DFT results

Hf2Ni4ZnIn (P-3m1) by DFT-r2SCAN => average volume of hafnium atoms by Bader partitioning 13.9 Å3, average volume of nickel atoms by Bader partitioning 15.0 Å3, average volume of zinc atoms by Bader partitioning 13.9 Å3, average volume of indium atoms by Bader partitioning 17.5 Å3
tetragonal Ca4SiSb (P4/mmm) by DFT-r2SCAN => average volume of calcium atoms by Bader partitioning 17.3 Å3, average volume of silicon atoms by Bader partitioning 59.7 Å3, average volume of antimony atoms by Bader partitioning 63.0 Å3
orthorhombic Mn3Fe intermetallic (Cmcm) by DFT-r2SCAN => average volume of manganese atoms by Bader partitioning 12.9 Å3, average volume of iron atoms by Bader partitioning 13.7 Å3
RbLiFeBr4 (I-4) by r2SCAN+U+rVV10 => average volume of rubidium atoms by Bader partitioning 29.4 Å3, average volume of lithium atoms by Bader partitioning 3.8 Å3, average volume of iron atoms by Bader partitioning 15.3 Å3, average volume of bromine atoms by Bader partitioning 43.5 Å3
Zr5N6 (C2/m) by DFT-r2SCAN => average volume of zirconium atoms by Bader partitioning 11.1 Å3, average volume of nitrogen atoms by Bader partitioning 14.4 Å3
tetragonal HfRh6Sb (hafnium rhodium antimonide) (P4/mmm) by DFT-r2SCAN => average volume of hafnium atoms by Bader partitioning 11.6 Å3, average volume of rhodium atoms by Bader partitioning 15.6 Å3, average volume of antimony atoms by Bader partitioning 15.3 Å3
orthorhombic Tl2AgCdBr5 (thallium silver cadmium bromide) (Cmc2_1) by r2SCAN+rVV10 => average volume of thallium atoms by Bader partitioning 30.4 Å3, average volume of silver atoms by Bader partitioning 22.7 Å3, average volume of cadmium atoms by Bader partitioning 17.5 Å3, average volume of bromine atoms by Bader partitioning 33.4 Å3
orthorhombic YScAu6 intermetallic (Pmm2) by DFT-r2SCAN => average volume of yttrium atoms by Bader partitioning 13.5 Å3, average volume of scandium atoms by Bader partitioning 10.5 Å3, average volume of gold atoms by Bader partitioning 21.2 Å3
Au2GeBi (Pmmn) by DFT-r2SCAN => average volume of gold atoms by Bader partitioning 22.7 Å3, average volume of germanium atoms by Bader partitioning 17.5 Å3, average volume of bismuth atoms by Bader partitioning 27.3 Å3
orthorhombic Ca2CuAu2 intermetallic (Immm) by DFT-r2SCAN => average volume of calcium atoms by Bader partitioning 14.3 Å3, average volume of copper atoms by Bader partitioning 20.3 Å3, average volume of gold atoms by Bader partitioning 30.9 Å3
tetragonal CaPdAs (calcium palladium arsenide) (I4_1md) by DFT-r2SCAN => average volume of calcium atoms by Bader partitioning 13.9 Å3, average volume of palladium atoms by Bader partitioning 24.3 Å3, average volume of arsenic atoms by Bader partitioning 25.9 Å3
cubic NbV4Sn intermetallic (F-43m) by DFT-r2SCAN => average volume of niobium atoms by Bader partitioning 17.4 Å3, average volume of vanadium atoms by Bader partitioning 13.2 Å3, average volume of tin atoms by Bader partitioning 21.7 Å3
monoclinic Ta2CoNi6 intermetallic (C2/m) by DFT-r2SCAN => average volume of tantalum atoms by Bader partitioning 12.6 Å3, average volume of cobalt atoms by Bader partitioning 11.6 Å3, average volume of nickel atoms by Bader partitioning 11.8 Å3
ZrTiNb (Pm) by DFT-r2SCAN => average volume of zirconium atoms by Bader partitioning 20.8 Å3, average volume of titanium atoms by Bader partitioning 15.4 Å3, average volume of niobium atoms by Bader partitioning 22.3 Å3
orthorhombic Cu3Au2Ge (copper gold germanide) (Cmmm) by DFT-r2SCAN => average volume of copper atoms by Bader partitioning 11.4 Å3, average volume of gold atoms by Bader partitioning 18.3 Å3, average volume of germanium atoms by Bader partitioning 15.4 Å3
orthorhombic Mn2Ru intermetallic (Cmcm) by DFT-r2SCAN => average volume of manganese atoms by Bader partitioning 11.6 Å3, average volume of ruthenium atoms by Bader partitioning 18.1 Å3
trigonal LiZrSe2 (lithium zirconium selenide) (P-3m1) by DFT-r2SCAN => average volume of lithium atoms by Bader partitioning 3.7 Å3, average volume of zirconium atoms by Bader partitioning 14.3 Å3, average volume of selenium atoms by Bader partitioning 31.5 Å3
cubic CaRh4As12 (calcium rhodium arsenide) (Im-3) by DFT-r2SCAN => average volume of calcium atoms by Bader partitioning 14.1 Å3, average volume of rhodium atoms by Bader partitioning 16.9 Å3, average volume of arsenic atoms by Bader partitioning 19.6 Å3
triclinic La2CrO2Se2 (P-1) by DFT-r2SCAN => average volume of lanthanum atoms by Bader partitioning 20.1 Å3, average volume of chromium atoms by Bader partitioning 11.8 Å3, average volume of oxygen atoms by Bader partitioning 12.9 Å3, average volume of selenium atoms by Bader partitioning 31.7 Å3
orthorhombic Cs2TiP2 (cesium titanium phosphide) (Ibam) by r2SCAN+rVV10 => average volume of cesium atoms by Bader partitioning 39.7 Å3, average volume of titanium atoms by Bader partitioning 11.2 Å3, average volume of phosphorus atoms by Bader partitioning 40.5 Å3
tetragonal La3Pd4Pt2Si6 (lanthanum palladium platinum silicide) (P4mm) by DFT-r2SCAN => average volume of lanthanum atoms by Bader partitioning 20.4 Å3, average volume of palladium atoms by Bader partitioning 19.8 Å3, average volume of platinum atoms by Bader partitioning 24.3 Å3, average volume of silicon atoms by Bader partitioning 14.3 Å3
hexagonal NbC (niobium carbide) (P6_3/mmc) by DFT-r2SCAN => average volume of niobium atoms by Bader partitioning 11.0 Å3, average volume of carbon atoms by Bader partitioning 11.5 Å3
monoclinic CsRb2PuI8 (cesium rubidium plutonium iodide) (P2/m) by r2SCAN+U => average volume of cesium atoms by Bader partitioning 44.5 Å3, average volume of rubidium atoms by Bader partitioning 29.7 Å3, average volume of plutonium atoms by Bader partitioning 21.6 Å3, average volume of iodine atoms by Bader partitioning 52.9 Å3
triclinic K4Ta2S11 (potassium tantalum sulfide) (P-1) by r2SCAN+rVV10 => average volume of potassium atoms by Bader partitioning 20.9 Å3, average volume of tantalum atoms by Bader partitioning 12.0 Å3, average volume of sulfur atoms by Bader partitioning 29.7 Å3